DFT results

| Crystal | Space group | Functional | Result |
|---|---|---|---|
| PtCuO2 | I4_122 | DFT-r2SCAN | density 10.22 g/cm³; energy above competing phases -31 meV/atom; cohesive energy 4.48 eV/atom |
| Mn5B2P | I4/mcm | DFT-r2SCAN | density 6.84 g/cm³; energy above competing phases 10 meV/atom; cohesive energy 4.42 eV/atom; states at Fermi level 0.56 per eV per atom |
| KPbNbTcO6 | P4mm | r2SCAN+rVV10 | density 7.01 g/cm³; energy above competing phases -8 meV/atom; cohesive energy 5.66 eV/atom |
| Rh3MgCaSi | R-3m | DFT-r2SCAN | density 6.88 g/cm³; cohesive energy 4.79 eV/atom; states at Fermi level 0.46 per eV per atom |
| AcGeN | C2/m | r2SCAN+rVV10 | density 8.08 g/cm³; energy above competing phases 108 meV/atom; cohesive energy 5.13 eV/atom |
| Zr2GaZn2N5 | R3m | r2SCAN+rVV10 | density 6.25 g/cm³; energy above competing phases 10 meV/atom; cohesive energy 5.31 eV/atom |
| Co3YB2 | P6/mmm | DFT-PBE | density 7.31 g/cm³; energy above competing phases -13 meV/atom; cohesive energy 5.78 eV/atom; states at Fermi level 0.52 per eV per atom |
| PaTh3Sb5 | P6_3/mcm | r2SCAN+rVV10 | density 10.12 g/cm³; energy above competing phases 73 meV/atom; cohesive energy 5.36 eV/atom; states at Fermi level 0.68 per eV per atom |
| FeLiF4 | P3_121 | r2SCAN+U | density 2.62 g/cm³; energy above competing phases 144 meV/atom |
| AlAgP2Se6 | C2 | r2SCAN+D4 | density 4.69 g/cm³; energy above competing phases -40 meV/atom |
| Sc2SeS2 | Fddd | r2SCAN+rVV10 | density 3.52 g/cm³; energy above competing phases 1 meV/atom; cohesive energy 5.59 eV/atom |
| MnCs4SeCl4 | P-4m2 | r2SCAN+rVV10 | density 4.13 g/cm³; energy above competing phases 80 meV/atom; cohesive energy 3.43 eV/atom |
| Os4YLaB4 | F222 | DFT-r2SCAN | density 11.43 g/cm³; energy above competing phases 11 meV/atom; cohesive energy 7.05 eV/atom; states at Fermi level 0.31 per eV per atom |
| MoNaCs2Br6 | Fm-3m | r2SCAN+rVV10 | density 4.42 g/cm³; energy above competing phases 8 meV/atom; cohesive energy 3.30 eV/atom |
| NaBC5 | Pm | DFT-r2SCAN | density 2.03 g/cm³; energy above competing phases -63 meV/atom; cohesive energy 6.59 eV/atom |
| Ba3OsN3 | P63/m | DFT-r2SCAN | density 6.58 g/cm³; cohesive energy 4.79 eV/atom |